Computed values

At the DFT-LDA level, Zn2EuP2 in P-3m1 shows a spin moment of Eu of 6.65 μB.

At the optB88-vdW level, EuF2 in Fm-3m shows a spin moment of Eu of 6.72 μB.

According to B3LYP, Eu3Sb4S9 in Pnma (remark: it relaxed far from the starting structure) has a spin moment of Eu of 6.92 μB.

According to r2SCAN+D3, EuB6 in Pm-3m has a spin moment of Eu of 6.72 μB.

At the r2SCAN meta-GGA level, ZnEu2Ge2OS6 in P-421m shows a spin moment of Eu of 6.74 μB.

Measurements on EuSe (Fm-3m) find an ordered moment of 6.96 μB (NaCl type, for Eu, extrapolated to 0 K). At the PBE0 level, rocksalt EuSe shows a spin moment of Eu of 6.92 μB.

According to r2SCAN+U, perovskite MnEuO3 has a spin moment of Eu of 6.23 μB and a spin moment of Mn of 3.27 μB.

According to GGA-PBEsol, EuSe2 in I4/mcm has a spin moment of Eu of 6.65 μB.

At the DFT-LDA level, CdEuGeS4 in Ama2 shows a spin moment of Eu of 6.69 μB.

According to optB88-vdW, LiEuPSe4 in Ama2 has a spin moment of Eu of 6.75 μB.

At the BLYP level, EuKPSe4 in P21/m shows a spin moment of Eu of 6.80 μB.

Measurements on EuO (Fm-3m) find an ordered moment of 6.9 μB (rock salt, for Eu). At the r2SCAN meta-GGA level, EuO in Fm-3m shows a spin moment of Eu of 6.58 μB.